Formula & Space group & Case & Theory & Remark & Result \\
\hline
(010)-oriented CsNa$_2$H$_2$F surface & No. 71 & 4.6 Å slab & r2SCAN meta-GGA & - & ionization potential 4.4 eV \\
MgZn$_5$S$_3$Se$_3$ & No. 8 & zinc-site aluminum (AlZn) (site 4 of 5), substituted fraction x = 1/15 & r2SCAN-L & doubtful: it includes the strain energy of another functional's geometry & substitution energy 1.2 eV \\
Cd$_3$Zn$_3$TeS$_3$Se$_2$ & No. 8 & neutral selenium self-interstitial (Se$_\text{i}$), 36-atom cell, chemical potentials of the pure elements & r2SCAN meta-GGA & - & defect formation energy 1.7 eV \\
(001)-oriented ThPt$_2$ surface & No. 139 & 21.5 Å slab & SOGGA & - & work function 3.5 eV \\
RbAlSe$_2$ & No. 15 & - & PBEsol+D3 & - & mean electron mass 0.24 electron masses \\
Sc$_2$Rh$_5$AlB$_2$ & No. 127 & neutral vacant rhodium site (VRh) (4-fold site), 40-atom cell, chemical potentials of the pure elements & PET-OMat-S (machine-learned potential) & - & defect formation energy 2.7 eV \\
HfGe3Si2N8 & C2/m & As substituting for N (next to 1 Ge, 1 Hf and 2 Si), 1 in 16 & r2SCAN meta-GGA & doubtful: the result may have an error that comes from the set-up or the analysis & mean distance from the doped site to its 4 nearest neighbours 2.415 Å \\
Mg2GaGe & P21/m & (010) surface, 4.0 Å film & GGA-PBEsol & - & surface energy 0.7 J/m² \\
Mg14CrGa & P-6m2 & neutral Mg vacancy (next to 12 Mg), 32-atom cell & PBEsol+DMFT & - & largest lasting moment of a d shell in the paramagnet 4.165 μB; largest instantaneous moment of a d shell 4.252 μB \\
Cd2HgSSe2 & Cmc21 & - & sX-LDA & - & theoretical band gap 0.9 eV \\
Zn$_3$S$_2$Te & No. 186 & - & MACE-MPA-0 (machine-learned potential) & - & shear modulus (Hill average) 21.70 GPa; Young's modulus (Hill average) 57.22 GPa; elastic constant C11 80.22 GPa; elastic constant C12 40.39 GPa; elastic constant C13 31.06 GPa; elastic constant C33 109.9 GPa \\
AuPSe$_4$ & No. 2 & selenium-site bismuth (BiSe) (site 3 of 4), substituted fraction x = 1/24 & r2SCAN+D4 & doubtful: it includes the strain energy of another functional's geometry & substitution energy 0.9 eV \\
Au2AgZn & P4/mmm & (110) surface, 8.5 Å film & GGA-PBEsol & - & density of states within about 0.2 eV of the Fermi level 0.300 states/eV per atom \\
Yb5Si3 & P63/mcm & (10-11) surface, 7.1 Å film & GGA-PBEsol & doubtful: the cells may differ in a second way, such as a distortion that only some of them made, so their differences needn't come from the stated change & density of states within about 0.2 eV of the Fermi level 3.491 states/eV per atom \\
In5Sn2Bi4 & P2/m & neutral In vacancy (site 2 of 3), 33-atom cell, from the pure elements & r2SCAN meta-GGA & doubtful: it includes the strain energy of another functional's geometry & defect formation energy -0.2 eV \\
(100)-oriented BaPt$_2$Al$_2$ surface & No. 139 & 8.5 Å slab & r2SCAN meta-GGA & - & work function 3.3 eV \\